- GdBi<sub>2</sub>AuO<sub>6</sub> (P2/m), at a temperature of 600 K: r²SCAN lattice thermal conductivity within one 100 nm grain (a) 2.0 W/(m K), lattice thermal conductivity within one 100 nm grain (b) 2.5 W/(m K), lattice thermal conductivity within one 100 nm grain (c) 2.3 W/(m K)